| Compound | Space group | System | Theory | Remark | Result |
|---|---|---|---|---|---|
| Os(10-10) contact to 1L-WSSe (S side down) | - | - | r²SCAN+rVV10 | - | unrelaxed work of separation 1.69 J/m²; spacing 2.28 Å; work function of the contact 5.13 eV; change of vacuum level on adding the sheet -1.11 eV |
| film of cubic ZnFe2O4(100) on cubic ZnGa2O4(100) | - | - | r²SCAN+rVV10 | - | shortest distance across 1.95 Å; interface dipole -0.103 eV |
| bilayer with PtSSe on top of MoSTe | - | - | r²SCAN+rVV10 with HSE06 band edges | - | electron barrier from the lower sheet into the upper -0.567 eV |
| P-6c2 BaTiSi3O9(0001) on P63/mmc MoTe2(0001) | - | - | r²SCAN+rVV10 | - | shortest distance across 3.07 Å; interface dipole -0.137 eV |
| Pm-3m LaPd3(110) on I23 Bi12SiO20(110) | - | - | r²SCAN+rVV10 | - | shortest distance across 2.15 Å; interface dipole -1.13 eV |
| film of bcc Nb(110) on A-type Nd2O3(0001) | - | - | r²SCAN+rVV10 | - | shortest distance across 2.11 Å; interface dipole 2.00 eV |
| film of α-SeO2(100) on trigonal SiO2(10-10) | - | - | r²SCAN+rVV10 | - | shortest distance across 1.64 Å |
| bilayer with CaI2 on top of MoTe2 | - | - | r²SCAN+rVV10 with HSE06 band edges | this method failed a lab check: barrier for holes | hole barrier from the lower sheet into the upper 2.03 eV |
| TiGe2 on ZnTe(001) | - | - | r²SCAN with HSE06 band edges | this method failed a lab check: a barrier's change between two contacts on one III–V crystal; this method failed a lab check: a barrier's change between two nitrides or other such compounds on Si or Ge | electron barrier 1.21 eV; hole barrier 0.753 eV |
| film of cubic DyH2(111) on tetragonal HfO2(101) | - | - | r²SCAN+rVV10 | this method failed a lab check: work of separation | work of separation 2.13 J/m² |
| Y3Rh2Cd3 | P-62m | partner: Mg(0001), face: (1 0 0) | r²SCAN+rVV10 | - | work of adhesion to Mg(0001) by r2SCAN+rVV10 1.86 J/m²; wetting ratio with Mg(0001) by r2SCAN+rVV10 1.316 |
| Pmmn CuTe(001) on Fm-3m LiF(100) | - | - | r²SCAN+rVV10 | this method failed a lab check: work of separation | work of separation 0.243 J/m² |
| film of cubic YZn(110) on chalcopyrite CaGeN2(110), fit 3 | - | - | r²SCAN+rVV10 | - | shortest distance across 2.01 Å; interface dipole 0.481 eV |
| tetragonal Nb2Mo | No. 139 | (105) surface plane | r2SCAN | - | work function 4.15 eV |
| F-43m GaSb(111)A on P63/mmc MoS2(0001) | - | - | r²SCAN+rVV10 with HSE06 band edges | - | valence offset (film less substrate) 0.682 eV; conduction offset (film less substrate) -0.150 eV |
| trigonal Si3N4(10-10) covered by cubic NiAl(110) | - | - | r²SCAN+rVV10 with HSE06 band edges | this method failed a lab check: a barrier's change between two metals on one substrate | electron barrier 3.44 eV; hole barrier 2.70 eV |